{"compound": "surface-hydroxylated anatase TiO2(001) (4.7 OH_t/nm²)", "system": "Zr atom (in C6H18N3Zr; bonded to 3 N, and to 3 O of the surface) of the adsorbed product of the step O-H* + Zr(NMe2)4 → O-Zr(NMe2)3* + HNMe2, coverage 0.78 per nm²", "method": "PBEsol ΔSCF on r²SCAN+rVV10 geometries", "remark": "not checked against measurements; the real surface's full reconstruction is left out; the product may have lower forms; less sure for a transition metal in a compound", "Zr 3d5/2 BE shift from Zr bonded to 4 N in gaseous Zr(NMe2)4 [eV]": 1.34}
{"compound": "In-Ga-Zn oxide (amorphous, 1:1:2 metal atomic ratio)", "system": "Zn atom (bonded to 3 O; 3.01 Å from the defect) at an O vacancy holding one H (charge -1; as H on metal; the missing O was bonded to 1 In, 1 Ga and 2 Zn; nearest metals In at 1.7 Å, Zn at 2.1 Å, Zn at 2.2 Å, Ga at 2.6 Å and Ga at 3.5 Å)", "method": "DFT-r2SCAN", "remark": "such values missed their lab check; a learned potential made the glass; metals trap two of the electrons, and in HSE06 such forms are almost never as stable as charge +1", "nuclear quadrupole coupling constant C_Q of ⁶⁷Zn [MHz]": 53.9, "EFG asymmetry parameter η": 0.29}
{"compound": "LaCu2Si2", "space_group": "#139", "method": "r²SCAN + spin-orbit coupling + Boltzmann transport", "remark": "the same calculation in r2SCAN missed its lab check", "phonon-limited electrical resistivity along a at 373 K [μΩ·cm]": 17.0, "ρ_c(373 K), phonon-limited [μΩ·cm]": 16.0, "ρ_ph,avg at 373 K (average over directions) [μΩ·cm]": 16.6}
{"compound": "H2 adsorbed on Si-terminated tetragonal MoSi2(112) precovered with 8.1 Cl per nm²", "system": "1.24 nm² cell", "method": "r²SCAN+rVV10//rev-vdW-DF2", "remark": "the same calculation in rev-vdW-DF2 missed its lab check on clean surfaces; the surface itself rearranges; the layer rearranges into a lower form than its reference; may include a further rebuilding of the surface", "adsorption energy (negative values indicate binding) [eV]": -0.05, "E_ads − E_ads(clean surface), positive if weaker [eV]": 0.00}
{"compound": "non-crystalline In-Ga oxide of metal composition In:Ga = 1:1", "system": "O atom (bonded to 4 In at 2.15 to 2.30 Å), defect-free, quenched sample 7", "method": "LAK on r²SCAN geometries", "remark": "such values missed their lab check; a learned potential made the glass", "¹⁷O C_Q [MHz]": 2.58}
{"compound": "heavily Si-doped InAlP2 (P-4m2) with 6.25% substitution on the Al sublattice (6.8×10²⁰ cm⁻³)", "system": "ordered alloy, periodic array of neutral dopants, at the undoped r2SCAN lattice, no spin-orbit coupling", "method": "TASK on r²SCAN geometries", "remark": "not checked against measurements", "doped-to-undoped band velocity ratio at the Fermi surface, corrected for supercell band folding": 0.89, "unfolded spectral weight at the Fermi level [%]": 89, "Si contribution to the band at the Fermi level [%]": 6.7, "replaced-atom character of the undoped band at the Fermi surface [%]": 1.0}
{"compound": "ordered Hf0.5Zr0.5O2", "space_group": "#7", "system": "Hf-site Cr (Cr_{Hf}), net spin 1 μB at charge +1 and 2 μB at charge 0", "method": "DFT-HSE06", "remark": "such values missed their lab check", "reorganisation energy λ for q = +1, starting at the q = 0 equilibrium geometry [eV]": 1.19, "dimensionless Huang–Rhys coupling constant S for the defect relaxing in charge state +1 from its charge 0 geometry": 34, "effective mode energy in charge state +1, one-dimensional +1/0 configuration coordinate [meV]": 30, "reorganisation energy λ for q = 0, starting at the q = +1 equilibrium geometry [eV]": 1.33, "dimensionless Huang–Rhys coupling constant S for the defect relaxing in charge state 0 from its charge +1 geometry": 40, "effective mode energy in charge state 0, one-dimensional +1/0 configuration coordinate [meV]": 29}
{"compound": "a-Si3N4 with 4.3 NH2/nm² and 4.3 NH/nm²", "system": "O atom (in a molecule with no bond to the surface; bonded to C; accepting an H bond from N) of intact adsorbed acetic acid, coverage 0.86 per nm²", "method": "r²SCAN on r²SCAN+rVV10 geometries", "remark": "one small patch, and a learned potential made the glass; the surface is metastable, as it has a lower form", "Q_Bader of O (ground state) [e]": -1.23, "Bader charge of O with the core hole (hole charge included) [e]": -0.69, "core-hole-induced increase in the adsorbate's Bader electron count (overestimates CT)": 0.14}